Simulation summary

crystal & symmetry & method & result \\
\hline
CuLiSbO$_{4}$ & Imma & r2SCAN shifted to the HSE06 gap & direct optical absorption onset E$_{onset}$ at 1 μm⁻¹ 3.41 eV; calculated optical absorption onset relative to E$_{g}$ 0.06 eV; direct optical absorption onset E$_{onset}$ at 10 μm⁻¹ 3.49 eV; α at 589 nm (direct transitions only) 0.00 per μm; photovoltaic efficiency limit of a 0.5 μm film from direct optical transitions 1.6 % \\
Al$_{3}$ZnSc$_{2}$ & R$\bar{3}$m & r2SCAN & magnetization 0.047 T; Fermi-level spin polarization 8 % \\
NpInCsCl$_{6}$ & P312 & r2SCAN+rVV10 & energy above the convex hull 151 meV per atom; energy of cohesion 3.78 eV per atom; calculated density 3.43 g/cm³; formation energy with SOC -1.976 eV per atom \\
Co2NiInN & P4/mmm & r2SCAN & ⟨ε$_{2}$^inter⟩ (800–2500 nm) 22 \\